{"formula": "cyclo[CH₂CH₂CHCHCH]* on Rh(100)", "xc": "rev-vdW-DF2", "minimum adsorbate–surface C–Rh distance [Å]": 2.12, "max. C-C bond length (adsorbate) [Å]": 1.55}